When amorphous indium gallium zinc oxide with In:Ga:Zn = 1:1:4 is calculated with r²SCAN (remark: a learned potential made the glass), the share of Ga atoms with coordination number 4 is 90 % and the share of Ga atoms with coordination number 5 is 10 %.

When amorphous indium gallium zinc oxide with In:Ga:Zn = 1:3:2 is calculated with r²SCAN (remark: a learned potential made the glass), the share of Ga atoms with coordination number 4 is 77 %, the share of Ga atoms with coordination number 5 is 22 % and the share of Ga atoms with coordination number 6 is 1 %.

We ran r²SCAN on amorphous indium gallium zinc oxide with In:Ga:Zn = 2:1:2 (remark: a learned potential made the glass) and found that its share of Ga atoms with coordination number 4 is 64 %, its share of Ga atoms with coordination number 5 is 34 % and its share of Ga atoms with coordination number 6 is 2 %.